r2SCAN+D3(BJ) gives Sb_Se (site 2 of 2) in 4Hb-TaSe2 (1 of 32 replaced) (remark: doubtful: the cells may differ in a second way, such as a distortion that only some of them made, so their differences needn't come from the stated change) a N(E) within ~0.4 eV of EF of 0.524 states/eV per atom.
WC predicts that cubic KAgF3 in #221 has a N(E) within ~0.4 eV of EF of 0.266 states/eV per atom.
r2SCAN gives tetragonal ordered WGe0.8Si1.2 in #107 a N(E) within ~0.4 eV of EF of 0.148 states/eV per atom.
r2SCAN+rVV10 predicts that trigonal NbMo3SSe7 in #156 has a N(E) within ~0.4 eV of EF of 0.207 states/eV per atom.
PBEsol predicts that tetragonal HfCoPt2 in #123 has a N(E) within ~0.4 eV of EF of 0.607 states/eV per atom, a spin polarisation in the vicinity of the Fermi level of -50.92 %, a modulus of rigidity (Hill average) of 130.2 GPa, a polycrystalline Young's modulus (Hill) of 331.6 GPa, a C11 of 366.5 GPa and a C12 of 181.7 GPa.
optPBE-vdW predicts that a neutral Zn vacancy in Sc3Zn2Ga in P-3m1 (36-atom cell) has a N(E) within ~0.4 eV of EF of 0.816 states/eV per atom.
LDA predicts that Sb_Te (site 1 of 2) in hexagonal SnTe2 in #186 (1 of 16 replaced) has a N(E) within ~0.4 eV of EF of 0.523 states/eV per atom.
r2SCAN+SOC gives monoclinic Sr3La3Si4 in #5 a N(E) within ~0.4 eV of EF of 0.593 states/eV per atom.
PBEsol gives Va_V^{0} (site 3 of 7) in orthorhombic V13Mo3 in #38 (supercell of 32 atoms) a N(E) within ~0.4 eV of EF of 1.305 states/eV per atom.
HSE12s predicts that tetragonal Ti6C2N in #136 has a N(E) within ~0.4 eV of EF of 0.420 states/eV per atom.
AM05 gives orthorhombic LuAu3 in #59 a N(E) within ~0.4 eV of EF of 0.353 states/eV per atom.
LDA predicts that cubic MgNi4Sb in #216 has a N(E) within ~0.4 eV of EF of 1.017 states/eV per atom.